First-principles data

compound; space group; system; functional; remark; result
In4Al3P4As3; P1, triclinic; -; DFT (r2SCAN); -; "lattice constant a 4.094 Å; lattice constant b 7.079 Å; lattice constant c 12.34 Å"
Sn3Pt2S10; C2/m; -; rVV10; -; bulk modulus 39 GPa
NaP; P212121; (001) surface, 10.0 Å film; DFT-LDA; -; electron affinity 1.77 eV
Cs2PdTe2; Immm, orthorhombic; (100) surface, 8.1 Å slab; r²SCAN+rVV10; -; calculated smallest direct gap 0.453 eV
TiHf2NbO8; P1, triclinic; neutral Hf-site vacancy (site 1 of 2), 36-site supercell, all Δμ = 0 relative to the elemental phases; MACE-MPA-0 (machine-learned potential); -; formation energy 6.92 eV
CaPtAl; P4/nmm, tetragonal; -; AM05; -; density of states within about 0.2 eV of the Fermi level 0.516 states/eV per atom
Pt2CoNi3Cu6; Cm, monoclinic; -; DFT (r2SCAN); -; formation energy -0.01 eV/atom
CdI2-type HfTe2; -; Pb atom occupying a Hf lattice site, 1 out of 9; MACE-MPA-0 (machine-learned potential); doubtful: it includes the strain energy of another functional's geometry; substitution energy 2.55 eV
Rb3Li2I5; Immm, orthorhombic; (010) surface, 12.2 Å slab; hybrid DFT (HSE06); -; electron affinity 1.74 eV
WRhPt; I4mm; (100) surface, 4.1 Å film; SevenNet-l3i5 (machine-learned potential); -; surface energy 2.66 J/m2
FePtPd2Ni4; Pmmm, orthorhombic; Ga atom occupying a Ni lattice site (next to 4 Ni, 4 Pd and 4 Pt), 1 out of 16; PET-OMat-S (machine-learned potential); -; substitution energy -1.24 eV
IrZnIn2; P63/mmc, hexagonal; -; hybrid DFT (HSE06); doubtful: it includes the strain energy of another functional's geometry; formation energy -0.27 eV/atom